transition-state theory on optB88-vdW//r²SCAN+rVV10 gives MoO2Cl2 adsorbed on a full inhibitor layer of hexanethiol (bound by HexSH + OH* → C6H13S* + H2O; 4.5 per nm²), less one molecule per cell, on amorphous Al2O3 with 7.2 OH per nm² (1.11 nm² cell, gas at 10 Pa) (remark: not checked against measurements; one patch of a glass that a learned potential made; the slab has a lower form; with estimated vibrations) a log10 of the equilibrium fractional coverage by the intact molecule, ignoring reactions (400 °C) of -8.5.
r²SCAN gives Si in place of W at the WSi2(110) (tetragonal) / TiN(111) (Ti-terminated) coincidence interface (substituting on the most open W site, one antisite atom per 0.71 nm², matched at 4:9 surface cells, rotated by 0.2°, TiN strained by 1.2% and 0.4%) (remark: not checked against measurements; an idealized interface, with no sites tried inside the TiN) a segregation energy from a substitutional site in bulk WSi2 (negative if bound) of -4.19 eV.
ωB97M-V/C-PCM//B3LYP-D4 predicts that the aqueous cleavage of the Si-H bond of Si(SiH3)3-H (a cluster model of silicon) by HF2⁻ with NH4⁺ (3 extra explicit H2O, [preassociated etchant] = 1 M, associative mechanism) (remark: this method missed its lab check) has a Gibbs energy of the reactant complex relative to the separated reactants (25 °C) of 33.8 kJ/mol, a Gibbs energy of the first transition state relative to the separated reactants (Si-F forms, 25 °C) of 85.4 kJ/mol, a Gibbs energy of the intermediate relative to the separated reactants (adduct, 25 °C) of 79.1 kJ/mol, a Gibbs energy of the second transition state relative to the separated reactants (Si-H breaks and H transfer, 25 °C) of 94.4 kJ/mol and a Gibbs energy of the product complex relative to the separated reactants (25 °C) of -25.4 kJ/mol.
B3LYP-D4/C-PCM with no outer waters gives aqueous [Co(C3H2O4)(OH)(H2O)3]⁻ (octahedral, quartet, ligand bound by 2 carboxyl O; ligand, in any protonation state: malonate) a highest harmonic wavenumber of 3833 cm-1.
PBEsol on HSE06 geometries predicts that the nitrogen self-interstitial in wurtzite aluminum nitride (charge +2, spin 1/2, about C1 symmetry, nucleus: Al with 4 N at 1.82 to 1.93 Å, 1.93 Å from the atom with the most spin) has a quadrupole coupling eQVzz/h of ²⁷Al of 19.3 MHz and a net spin on the atom (in its Voronoi cell) of 0.013 electrons.
HSE06 + a hydrogenic model with r²SCAN's band mass gives copper at an interstitial site in B-tantalum pentoxide (remark: a lower state may be missing; less sure for a partly filled d or f shell; the host's gap is unsure; this method missed its lab check) a transition level above valence band (+1/0) of 4.73 eV and a transition level below conduction band (+1/0) of 0.03 eV.
transition-state theory on HSE06-D3(BJ)//r²SCAN+rVV10 predicts that the reaction [C4H12NSi]* + Ru(dmbd)(CO)3 → [C4H12NSi]Ru(dmbd)(CO)2* + CO (Ru(dmbd)(CO)3 = tricarbonyl(2,3-dimethylbutadiene)ruthenium) at a full inhibitor layer of bis(dimethylamino)dimethylsilane (bound by SiMe2(NMe2)2 + H* → SiC4H12N* + C2H7N; 2.1 per nm²) on amorphous SiO2 film surface with an areal OH density of 4.1/nm² (1.45 nm² periodic slab, gas held at 10 Pa) (remark: not checked against measurements; an unconfirmed saddle; one patch of a glass that a learned potential made; the slab has a lower form; with estimated vibrations) has a log10 of the net rate per site in s⁻¹, ignoring competing reactions (150 °C) of -19.4, a log10 of the net rate per site in s⁻¹, ignoring competing reactions (250 °C) of -16.4 and a log10 of the net rate per site in s⁻¹, ignoring competing reactions (350 °C) of -14.3.
scalar-relativistic r²SCAN gives the isolated neutral C–Kr diatomic system (lowest electronic state found, interaction energy divided by the bare nuclear Coulomb repulsion) (remark: not checked against measurements) a screening function (0.4 Å apart) of 0.117, a screening function (0.45 Å apart) of 0.0953, a screening function (0.5 Å apart) of 0.0786, a screening function (0.6 Å apart) of 0.0556, a screening function (0.7 Å apart) of 0.0406 and a screening function (0.8 Å apart) of 0.0294.
r²SCAN-D4//ωB97X-D3(BJ) gives the gas-phase protolysis Rh(CH2CHCH2)3 + CH3CH(CH3)OH → Rh(CH3CH(CH3)O)(CH2CHCH2)2 + CH3CHCH2 (remark: the same calculation in ωB97M-V missed its lab check on transition metals' reaction enthalpies) a reaction enthalpy at 298 K of 51.3 kJ/mol.
r²SCAN predicts that oxygen at an interstitial site neighboring a boron substitutional in diamond cubic silicon (charge -1, C1 but nearly Cs symmetry, local vibrational mode: the 3rd highest of 5) has a share of the mode's kinetic energy (on the defect's B) of 0.77, a share of the mode's kinetic energy (on a Si 1.62 Å from the defect's O) of 0.08, a share of the mode's kinetic energy (on a Si 2.04 Å from the defect's B) of 0.07, a share of the mode's kinetic energy (on a Si 2.09 Å from the defect's B, the higher in share of 2 such) of 0.03, a share of the mode's kinetic energy (on a Si 2.09 Å from the defect's B, the lower in share of 2 such) of 0.03 and an angle of the motion from a ⟨100⟩ direction (for the defect's B) of 6 degrees.
a collision-limit estimate on PBE0-D3(BJ) predicts that the gas-phase reaction BiCl2(NEtMe) → BiCl2 + NEtMe (remark: not checked against measurements) has a log10 of an upper bound on the high-pressure rate constant in s⁻¹ (200 °C) of 0.0, a log10 of an upper bound on the high-pressure rate constant in s⁻¹ (300 °C) of 3.4 and a log10 of an upper bound on the high-pressure rate constant in s⁻¹ (400 °C) of 5.8.
PBE0-D3(BJ)//ωB97X-D3(BJ) predicts that the gas-phase DEA channel Zn(OAc)2 + e⁻ → Zn(OAc) + OAc⁻ (remark: not checked against measurements) has a thermochemical threshold energy at 0 K of 1.20 eV.